DFT results

With r2SCAN and r2SCAN+rVV10, we obtain for Mg2CdZn2Te5 [I-4m2] (remark: signs depend on the cell's orientation) an ionic contribution to the electro-optic coefficient r13 of 0.25 pm/V and an ionic contribution to the electro-optic coefficient r51 of 0.07 pm/V. Calculations on high-pressure orthorhombic FeP4 with r²SCAN (remark: signs depend on the cell's orientation) yield an ionic contribution to the electro-optic coefficient r63 of 0.49 pm/V, an ionic contribution to the electro-optic coefficient r41 of 0.09 pm/V and an ionic contribution to the electro-optic coefficient r52 of 0.11 pm/V. With r²SCAN, we obtain for rhombohedral AlMg2O6Sb [R3, no. 146] (remark: signs depend on the cell's orientation) an ionic contribution to the electro-optic coefficient r13 of -1.20 pm/V, an ionic contribution to the electro-optic coefficient r33 of -0.19 pm/V, an ionic contribution to the electro-optic coefficient r22 of 0.04 pm/V, an ionic contribution to the electro-optic coefficient r11 of -0.04 pm/V, an ionic contribution to the electro-optic coefficient r41 of 0.09 pm/V and an ionic contribution to the electro-optic coefficient r51 of 0.03 pm/V. With r²SCAN, we obtain for CaAu2F8 [I422] (remark: signs depend on the cell's orientation) an ionic contribution to the electro-optic coefficient r41 of -0.73 pm/V. With r²SCAN, we obtain for hexagonal O6RbScSe2 [P63mc, no. 186] (remark: signs depend on the cell's orientation) an ionic contribution to the electro-optic coefficient r33 of 0.18 pm/V, an ionic contribution to the electro-optic coefficient r51 of -0.89 pm/V and an ionic contribution to the electro-optic coefficient r13 of 0.44 pm/V. Calculations on Li2ZnSiO4 [Pmn21] with r²SCAN (remark: signs depend on the cell's orientation) yield an ionic contribution to the electro-optic coefficient r33 of -0.96 pm/V, an ionic contribution to the electro-optic coefficient r23 of 0.67 pm/V, an ionic contribution to the electro-optic coefficient r13 of 0.67 pm/V, an ionic contribution to the electro-optic coefficient r42 of 0.37 pm/V and an ionic contribution to the electro-optic coefficient r51 of 0.29 pm/V. Calculations on tetragonal ordered Ge0.5Si0.5S2 [I-4, no. 82] with r²SCAN (remark: signs depend on the cell's orientation) yield an ionic contribution to the electro-optic coefficient r63 of -0.78 pm/V, an ionic contribution to the electro-optic coefficient r41 of -0.79 pm/V, an ionic contribution to the electro-optic coefficient r13 of 0.12 pm/V and an ionic contribution to the electro-optic coefficient r51 of -0.34 pm/V. Calculations on orthorhombic calcium gallium oxide (Ca3Ga4O9) [Cmm2, no. 35] with r²SCAN (remark: signs depend on the cell's orientation) yield an ionic contribution to the electro-optic coefficient r33 of -0.79 pm/V, an ionic contribution to the electro-optic coefficient r51 of 0.56 pm/V, an ionic contribution to the electro-optic coefficient r13 of -0.45 pm/V, an ionic contribution to the electro-optic coefficient r23 of -0.27 pm/V and an ionic contribution to the electro-optic coefficient r42 of -0.24 pm/V.